At the ωB97M-V/SMD//B3LYP-D4 with 12 explicit outer waters level, aqueous [Cu(CH5N)(H2O)3]⁺ (roughly seesaw, singlet, ligand bound by 1 amine N; ligand, in any protonation state: methylamine) shows a total charge on the outer waters from IAO population analysis of 0.23 e.
According to LAK on r2SCAN geometries, 4H-SiC (P63mc) with Ga on 6.25% of the C sites (3.0×10²¹ cm⁻³) (periodic array of neutral dopants, site beside 4 Si (hexagonal), at the undoped r2SCAN lattice, site symmetry 3m, no spin-orbit coupling) (remark: not checked against measurements; another form is close in energy, and other methods may prefer it) has a magnetic moment per dopant atom of 0.54 μ_B, a magnetic moment of the gallium atom of 0.17 μ_B and a mag. moment on the atoms bonded to Ga of 0.11 μ_B.
At the HISS level, a substitutional Os impurity at the Si site in β-Si3N4 (net spin 0 μB at charge -2 and 1 μB at charge -3) (remark: one charge is never the lowest (negative U); the spin is unsure; such values missed their lab check) shows a Franck–Condon shift d_FC in charge state -2, from the geometry of charge state -3 of 1.35 eV, a S_HR in charge state -2, from the geometry of charge state -3 of 29, a ħΩ (charge -2, -2/-3 configuration coordinate) of 42 meV, a Franck–Condon shift d_FC in charge state -3, from the geometry of charge state -2 of 0.97 eV, a S_HR in charge state -3, from the geometry of charge state -2 of 22 and a ħΩ (charge -3, -2/-3 configuration coordinate) of 37 meV.
According to transition-state theory on optB88-vdW//r2SCAN+rVV10, the reaction MoCl5 → MoCl4* + Cl* at a full inhibitor layer of butylphosphonic acid (bound by BuPO3H2 + OH* → PC4H10O3* + H2O; 3.3 per nm²) on amorphous HfO2 with 6.7 OH per nm² (1.19 nm² cell, gas at 10 Pa) (remark: not checked against measurements; an unconfirmed saddle; one patch of a glass that a learned potential made; with estimated vibrations) has a log10(k/s⁻¹) from the adsorbed state at 400 °C of 2.4.
At the LAK with a full core hole on r2SCAN geometries level, an O atom (neighbours In at 2.17 Å (which has 5 O), In at 2.22 Å (5 O), In at 2.28 Å (4 O), In at 2.32 Å (6 O); 3.64 Å from the defect) at an O vacancy (charge 0; the missing O was bonded to 3 In; nearest metals In at 1.5 Å, In at 1.8 Å, In at 3.0 Å, In at 3.6 Å and In at 3.7 Å) in amorphous In2O3 (1 eV broadening, energy scale calibrated to ZnO's measured peak) (remark: such values missed their lab check; a learned potential made the glass) shows an O K-edge absorption onset at a cross section of 0.25 Mb of 531.46 eV, a centre of gravity of the oxygen K-edge X-ray absorption spectrum over 528–548 eV of 537.61 eV, an energy of the 1st of 2 peaks in the oxygen K-edge X-ray absorption spectrum of 533.4 eV and an energy of the 2nd of 2 maxima in the oxygen K-edge X-ray absorption spectrum of 536.7 eV.
At the HSE06 on r2SCAN+rVV10 geometries level, tetragonal (P42/nmc) ZrO2 with Gd on 6.25% of the cation sites and Ta on 6.25% of the cation sites (stress-free, one quasi-random Zr28Gd2Ta2O64 cell) (remark: not checked against measurements; 4f levels left out) shows a computed bandgap (counting any defect levels) of 5.5 eV.
According to harmonic transition-state theory on optB88-vdW//rev-vdW-DF2, the reaction Al(CH3)2I* → Al(CH3)2* + I* on Al-terminated Al3Ta(110) (remark: the same calculation in rev-vdW-DF2 missed its lab check on barriers) has a log₁₀ of the forward rate constant k_f (s⁻¹) at 200 °C of 9.2, a log₁₀ of the forward rate constant k_f (s⁻¹) at 300 °C of 9.7, a log₁₀ of the forward rate constant k_f (s⁻¹) at 400 °C of 10.1, a log10 of the backward rate constant in site⁻¹ s⁻¹ at 300 °C and unit coverages of 11.0 and a log10 of the reactive uptake coefficient per gas-surface collision at T = 300 °C of 0.0.
At the DFT (r2SCAN) level, orthorhombic Zr2CuSi4 (Cmcm) (r2SCAN structure, axes c < a < b) shows a Sharvin conductance per unit area through the (111) plane of 0.337 ×10¹⁵ S/m².
According to DFT (r2SCAN), an O atom (bonded to 3 Ga; 3.53 Å from the defect) at an O vacancy holding two H (charge 0; as two H on metals; the missing O was bonded to 3 Ga; nearest metals Ga at 1.8 Å, Ga at 1.8 Å, Ga at 2.5 Å, Ga at 3.1 Å and Ga at 3.5 Å) in amorphous Ga2O3 (remark: such values missed their lab check; a learned potential made the glass) has a ¹⁷O quadrupolar coupling constant C_Q of 5.98 MHz and an EFG asymmetry parameter η of 0.20.
At the HSE06 on r2SCAN geometries level, a Zn atom (bonded to 4 O; 2.73 Å from the defect) at an O vacancy holding one H (charge +1; as H on metal; the missing O was bonded to 3 Ga; nearest metals Ga at 1.8 Å, Ga at 2.3 Å, Ga at 2.8 Å, Ga at 3.0 Å and Ga at 3.1 Å) in In-Ga-Zn oxide (amorphous, 1:4:1 metal atomic ratio) (remark: such values missed their lab check; a learned potential made the glass) shows a C_Q (e²qQ/h) of ⁶⁷Zn of 17.5 MHz.
At the PBEsol on HSE06 geometries level, a substitutional As impurity at the Al site in wurtzite AlN (P6_3mc) (charge +1, spin 1/2, about Cs symmetry, nucleus: Al with 4 N at 1.88 to 1.90 Å, 4.68 Å from the atom with the most spin, mean of 2 alike) (remark: this charge is never the stable one) shows a ²⁷Al C_Q of 1.87 MHz and a spin-up minus spin-down electron count in the atom's Voronoi cell of 0.003 electrons.
According to r2SCAN on r2SCAN+rVV10 geometries, the reaction Si-N + HF → Si-F + H-N of one molecule with one Si-N bond in a-SiCN:H (39 at.% H, Si36N22C28H54) (at one 1.73 Å bond picked as typical, with the attacked Si bonded to 1 H and 3 N, and the leaving N to 3 Si at angles of 100° and 131° to the bond) (remark: the same calculation in r2SCAN+rVV10 missed its lab check on reaction energies; the glass is a bond-switching model; the attacked bond doesn't fully break) has a ΔE_r with respect to the isolated gas molecule and the empty glass host (exothermic if < 0) of -0.13 eV.
At the r2SCAN+rVV10 level, Ta on W(100) in pseudomorphic registry shows a pseudomorphic strain of the layer relative to its own body-centred cubic (100) plane (positive when stretched) of -4.0 %.
According to DFT (r2SCAN), polar orthorhombic (Pca21) ZrO2 with Se on 6.25% of the anion sites (stress-free, Zr32O60Se4 cell, single domain, axis 1 the long one and 3 along the polarization as counted from fluorite) (remark: not checked against measurements) has a piezoelectric coefficient e33 of -1.96 C/m², a piezoelectric coefficient e31 of -1.80 C/m², a piezoelectric coefficient e32 of -1.39 C/m², a piezoelectric coefficient e15 of -0.22 C/m² and a piezoelectric coefficient e24 of 0.30 C/m².
According to CCSD(T)//ωB97X-D3(BJ), the gas-phase dissociative ionization e⁻ + BCl2(SMe) → BCl(SMe) + Cl⁺ + 2 e⁻ (remark: not checked against measurements) has a thermochemical threshold at 0 K of 17.92 eV.
At the HSE06 at r2SCAN's lattice level, the C-C pair (C_Si–C_i) in 4H-SiC (4H polytype, charge -1, Cs symmetry, local vibrational mode: the highest of 2, shared by the defect's C and C) shows a harmonic wavenumber of 1352 cm-1.
At the CCSD(T)//ωB97X-D3(BJ) level, the gas-phase ion-pair formation e⁻ + GeFCl2 → GeFCl⁺ + Cl⁻ + e⁻ (remark: not checked against measurements) shows a thermochemical threshold at 0 K of 8.99 eV.
At the DFT (r2SCAN) level, an O atom (neighbours Ga at 1.86 Å (which has 5 O), In at 2.01 Å (5 O), In at 2.21 Å (5 O)) in amorphous indium gallium oxide with an atomic In:Ga ratio of 1:2 (defect-free, quenched sample 2) (remark: not checked against measurements; a learned potential made the glass) shows an O 1s BE shift (initial state only) vs. mean O BE of the defect-free film of -0.26 eV.
At the rev-vdW-DF2 level, MoF5(g) + 5/3 SiH3CH3(g) = Mo(s) + 5/3 SiF3CH3(g) + 5/2 H2(g) (remark: this method missed its lab check, putting depositions too far uphill) shows a reaction energy (electronic) of -6.23 eV, a Gibbs free energy of reaction at 200 °C and 1 bar partial pressure of each gas of -6.77 eV, a Gibbs free energy of reaction at 300 °C and 1 bar partial pressure of each gas of -6.87 eV and a Gibbs free energy of reaction at 400 °C and 1 bar partial pressure of each gas of -6.98 eV.
At the CCSD(T)//PBE0-D3(BJ) level, the gas-phase reaction YCl2(NEtMe) → YCl2 + NEtMe (remark: not checked against measurements) shows a DH_298 (bond dissociation enthalpy) of 375.3 kJ/mol.
At the DFT (r2SCAN) level, Sc solute atom at the [1-10]-axis Σ11 symmetric tilt CSL boundary on the (113) plane of fcc Cu (most stable site, one solute atom per 0.85 nm²) shows a distance from the Sc solute to the nearest Cu atom of 2.61 Å, a net atomic charge of the Sc solute (Bader) of 1.54 e and a Voronoi volume of the Sc solute of 13.5 Å³.
According to RPBE-D3//r2SCAN+rVV10, Sb(NMe2)3 adsorbed on α-cristobalite SiO2(101) with 4.9 single silanols per nm² (coverage 0.61 per nm², intact) (remark: the same calculation in r2SCAN+rVV10 missed its lab check; at best metastable, as a reacted form is lower in r2SCAN+rVV10) has an adsorption energy (negative if bound) of -1.06 eV.
According to LAK on r2SCAN geometries, an O atom (bonded to 1 In, 1 Ga and 1 Zn; 3.40 Å from the defect) at an O vacancy (charge +2; the missing O was bonded to 2 In and 2 Zn; nearest metals In at 2.2 Å, Zn at 2.2 Å, Zn at 2.2 Å, In at 2.3 Å and Zn at 3.6 Å) in In-Ga-Zn oxide (amorphous, 5:1:6 metal atomic ratio) (remark: such values missed their lab check; a learned potential made the glass; includes a lasting rearrangement of the glass) has a ¹⁷O quadrupolar coupling constant C_Q of 5.92 MHz.
According to PBE0-D3(BJ)/SMD//B3LYP-D4, the aqueous cleavage of the Si-Si bond of SiH(OH)-Si on an edge of a ten-atom cage cut from silicon and capped with H, as on a (100) face (a cluster model of silicon) by HF2⁻ (3 further explicit waters, etchant at 1 mol/L, associative path) (remark: this method missed its lab check) has a G(reactant complex) − G(separated reactants) at 25 °C of 13.6 kJ/mol, a free energy of activation from the separated reactants to the first transition state at 25 °C (Si–F bond formation with 2 hydrogen transfers) of 59.1 kJ/mol, a free energy of intermediate 1 (adduct) at 25 °C with respect to the separated reactants of 42.8 kJ/mol, a second-intermediate free energy referenced to the free reactants (bond broken, entering group bonded to the centre, 25 °C) of 42.5 kJ/mol, a ΔG(separated reactants → H-transfer TS3) at 25 °C of 51.4 kJ/mol and a Gibbs free energy change from the separated reactants to the product complex at 25 °C of -48.9 kJ/mol.
At the DFT (r2SCAN) level, N on O's site in amorphous In-Ga-Zn oxide (In:Ga:Zn = 2:1:3) (mean over sites) (remark: a learned potential made the glass; not checked against measurements, and a related check on crystals missed; the sites that gave a value needn't be typical) shows an energy change on filling the oxygen vacancy from ½N2 (charge 0 before and -1 after, Fermi level at the conduction band edge, negative if favourable) of 0.85 eV and an energy change on filling the oxygen vacancy from ½N2 (charge +2 before and -1 after, Fermi level at the conduction band edge, negative if favourable) of 1.48 eV.
At the r2SCAN+rVV10 level, a surface Si atom (bonded to 3 Si, and to Co of the adsorbate; 0.2 Å below the adsorbate-free surface's top heavy atom; one of 2 alike) beside the adsorbed product of the step Si-H* + CoCp2 → Si-Co(C5H5)* + CpH on Si(100)-(2×1) with the dangling bond of every dimer atom saturated by one H (coverage 0.85 per nm²) (remark: the product may have lower forms) shows a shortest Si–Si bond length of 2.29 Å, a longest Si-Si bond distance of 2.38 Å and a r(Si_surf–Co_ads) of 2.31 Å.
According to LC-ωPBE-D3(BJ)/SMD//B3LYP-D4, the aqueous cleavage of the Si-O bond of SiF3-OB(OH)3⁻ (a cluster model of borosilicate glass) by F⁻ (3 further explicit waters, etchant at 1 mol/L, associative path) (remark: this method missed its lab check; continuum solvation is poor at so high a charge) has a G(INT3, adduct) − G(separated reactants) at 25 °C of 4.8 kJ/mol, a ΔG‡ of TS4 (Si–O bond scission) measured from the separated reactants at 25 °C of 34.1 kJ/mol and a Gibbs free energy change from the separated reactants to the product complex at 25 °C of 5.6 kJ/mol.
According to ωB97M-V/SMD//B3LYP-D4 with 12 explicit outer waters, the conversion of aqueous [Cd(NO3)(H2O)5]⁺ and NO3⁻ into dissolved [Cd(NO3)2(H2O)4] plus H2O (ligand, in any protonation state: nitrate) (remark: this method missed its lab check; the method's mean absolute error on like measurements is 1.8 log units) has a log stability constant (log₁₀ K) at 25 °C of 0.9 and a standard molar Gibbs energy of reaction at 25 °C of -5.0 kJ/mol.
According to DFT (PBEsol), Cl_O in a stack of (001)-oriented m-HfO2 between (001)-oriented TaN electrodes (2.2 Å from the electrode's outer plane at interface 1, at a site bonded to 2 Hf + 1 Ta, 7.5×10¹³ per cm²) (remark: one site in one model; only its sign was checked against measurements) has a ΔSBH for electrons (positive = increase in effective work function) of -0.22 eV.
According to r2SCAN-D4/SMD//B3LYP-D4 with no outer waters, the aqueous half-reaction [MoOF3(H2O)2] + H⁺ + e⁻ ⇌ [MoF3(OH)(H2O)2] (remark: the same calculation in ωB97M-V/SMD missed its lab check; the method's mean absolute error on like measurements is 0.26 V) has a standard electrode potential vs SHE of -0.51 V.
At the r2SCAN-D4/SMD//B3LYP-D4 with no outer waters level, the aqueous conversion of [Ti(C3H6NO2)(OH)3(H2O)] (distorted octahedral, singlet, ligand bound by 1 amine N and 1 carboxyl O) to [Ti(C3H6NO2)(OH)3] (trigonal bipyramidal, singlet, ligand bound by 1 amine N and 1 carboxyl O) (balanced by liquid water; ligand, in any protonation state: L-alaninate) (remark: not checked against measurements) shows a standard free energy change ΔG° at 25 °C of 7.3 kJ/mol.
At the DFT (r2SCAN) level, an O atom (of a hydroxyl; neighbours Ga at 1.89 Å (which has 4 O), Ga at 1.89 Å (4 O); H at 1.048 Å; 1.05 Å from the defect) at interstitial H (charge +1; as a hydroxyl; nearest metals Ga at 2.2 Å, Ga at 2.3 Å, Ga at 2.6 Å, Ga at 2.8 Å and Ga at 3.4 Å) in amorphous gallium zinc oxide with an atomic Ga:Zn ratio of 2:1 (remark: not checked against measurements; a learned potential made the glass; without the cell's charged background, about 0.2 eV higher per unit of positive charge; with the core hole its sign may differ) shows an O 1s BE shift (initial state only) vs. mean O BE of the defect-free film of 0.47 eV and an initial-state contribution to the O 1s binding energy shift, referenced to the same atom with no defect present of 1.02 eV.